RuLaBa₂O₆ in No. 2; rev-vdW-DF2 (remark: not the ground state); net magnetization: 0.30 Bohr magnetons per atom
MnInP in No. 129, on the lattice of MgMnP; r2SCAN; net magnetization: 0.49 Bohr magnetons per atom
BiRhNb in No. 216; HISS; net magnetization: 0.33 Bohr magnetons per atom
defect chalcopyrite Ga₂MnS₄, -1.5% biaxial strain in the (001) plane; HSE06; net magnetization: 0.71 Bohr magnetons per atom
Zr₂VS₃Se₃ in No. 156; optB88-vdW; net magnetization: 0.12 Bohr magnetons per atom
NiPb₂F₆ in No. 147, on the lattice of Sn2NiF6; HSE06; net magnetization: 0.22 Bohr magnetons per atom
L12 Ni₃Pt, +1.5% biaxial strain in the (001) plane, other dimensions held; r2SCAN; net magnetization: 0.73 Bohr magnetons per atom [experimental value: unstrained Ni3Pt (Cu3Au type, Pm-3m): saturation moment per atom = 0.415 μB (0 K, ordered state)]
InNa₂Gd₃S₆ in No. 12; v2-sregTM; net magnetization: 1.75 Bohr magnetons per atom